{"formula": "periclase (MgO)", "case": "cobalt substituting for magnesium, lowest-energy configuration for each charge state", "xc": "HSEsol", "remark": "the supercell may bias an open shell's anisotropy; not checked against measurements", "diagonal component of the isotropic elastic dipole tensor, P_11 = P_22 = P_33 (charge state -1, E_F at VBM, positive for lattice expansion) [eV]": 3.2}
{"formula": "B2 RuAl", "sg": "Pm-3m", "case": "Sb on Al's site", "xc": "RPBE", "remark": "not checked against measurements", "elastic dipole P, with P_ij = P δ_ij (positive for expansion of the host) [eV]": 7.8}